Computed values

We ran HSE06+D3 on Cs$_{6}$As$_{2}$Se$_{7}$ (space group P2$_{1}$, #4) and found that its magnetic moment is 0.00 μB per atom.
When In12Ga11Si2P23 (space group P3m1) (start: r²SCAN) is calculated with GW (G0W0 from r2SCAN), the calculated bandgap is 0.57 eV.
When Ag$_{2}$SiF$_{6}$ (silver fluosilicate) (space group C2/m, #12) is calculated with r²SCAN, the volume per atom is 13.0 Å³ per atom.
When HgF$_{2}$·H$_{2}$O (space group Pnma, #62) is calculated with r2SCAN+rVV10, the magnetic moment is 0.00 μB per atom.
When MgGe$_{8}$Te$_{2}$ (space group P$\bar{3}$m1, #164) is calculated with r2SCAN+rVV10, the formation energy from the elements is -0.15 eV per atom.
When InBa$_{2}$Sb$_{2}$F (space group P4$_{2}$/mcm, #132) is calculated with r2SCAN+rVV10, the volume per atom is 32.5 Å³ per atom.
We ran r²SCAN on Ba$_{9}$Ni$_{4}$Sn$_{5}$O$_{27}$ (barium nickel tin oxide) (space group R$\bar{3}$m, #166) and found that its magnetic moment is 0.00 μB per atom.
When ThAl$_{4}$C$_{4}$ (thorium aluminum carbide) (space group I4/m, #87) is calculated with HSE06, the calculated E$_{g}$^dir is 0.84 eV and the bandgap calculated with spin–orbit coupling (SOC) is 0.35 eV.
When the (012) facet of CaIrIn$_{4}$ intermetallic (space group Pmma, #51) is calculated with r²SCAN, the surface energy is 0.90 J/m2.
We ran r²SCAN on PdAg2S (space group Cmcm) and found that its volume per atom is 17.4 Å³ per atom.
When thortveitite-type indium pyrosilicate is calculated with r2SCAN+rVV10, the interband spacing to the next-higher band at the electron band edge is 3.61 eV, the minimum splitting between the top two valence bands near the VBM is 0.00 eV, the smallest principal effective mass of holes is 2.49 m0, the largest principal effective mass of holes is 16.05 m0, the abs(E$_{v}$↑ − E$_{v}$↓) is 0.00 eV and the energy separation to the next band at the valence band maximum is 0.41 eV.
We ran r²SCAN on the (110) facet of BeSiB$_{2}$ (space group I4$_{1}$/amd, #141) and found that its surface energy is 1.41 J/m2.
We ran r²SCAN on a dilute Cu dopant in Ti$_{5}$C$_{4}$N (space group R$\bar{3}$m, #166) and found that its dissolution energy of copper is 2.42 eV, its Cu dissolution enthalpy under solute-saturated conditions is 2.42 eV, its ΔV$_{rel}$(Cu) is 10.1 Å³ and its heat of solution at saturation minus that from the element is 0.00 eV.
We ran r²SCAN on Ca$_{2}$CO$_{4}$ (space group Pnma, #62) and found that its D$_{calc}$ is 3.55 g cm⁻³, its energy relative to the most stable decomposition products is 85 meV per atom and its E$_{coh}$ is 5.88 eV per atom.
We ran r2SCAN+U+rVV10 on CuAlO$_{5}$As (space group P2$_{1}$/m, #11) and found that its D$_{calc}$ is 4.19 g cm⁻³ and its energy relative to the most stable decomposition products is 73 meV per atom. When CuAlO5As (urusovite, P21/c) is measured, the density is 3.93 g/cm³ (calculated from X-ray cell).
When AgPdO$_{2}$ (silver palladium oxide) (space group Pmmm, #47) is calculated with r²SCAN, the magnetic moment is 0.00 μB per atom.
When LiMgCuAl intermetallic (space group F$\bar{4}$3m, #216) is calculated with GGA-PBEsol, the D$_{calc}$ is 3.48 g cm⁻³, the energy relative to the most stable decomposition products is 6 meV per atom and the electronic DOS g(E$_{F}$) is 0.24 per eV per atom.
We ran r²SCAN on CrVS$_{3}$ (chromium vanadium sulfide) (space group P2$_{1}$/m, #11) and found that its modulus of rigidity is 46 GPa and its elastic modulus (E) is 113 GPa.
When ScZr$_{2}$N$_{3}$ (scandium zirconium nitride) (space group Immm, #71) is calculated with r²SCAN (remark: 100% if the elements aren't told apart), the dominant facet family's share of the equilibrium crystal shape (ECS) area is 67 %.
We ran r2SCAN+rVV10 on the (100) surface of KTlIn2Se4 (space group P4/mcc) and found that its surface energy is 0.34 J/m2.
When NdOsSi$_{3}$ (neodymium osmium silicide) (space group I4mm, #107) is calculated with r²SCAN, the volume per atom is 17.9 Å³ per atom.
When Rb2PrTe2I (space group P-3m1) is calculated with r2SCAN+rVV10, the volume per atom is 41.9 Å³ per atom.
We ran the study of adsorption in HSE06+D4 (starting from r2SCAN's structures) on the (10-10) surface of Ag2GaAlO4 (space group P-3m1) (slab: large) and found that its CO adsorption energy (HSE06+D4) is -0.49 eV.
When Ca$_{2}$TaN$_{3}$ (calcium tantalum nitride) (space group C2/c, #15) is calculated with r²SCAN, the magnetic moment is 0.00 μB per atom.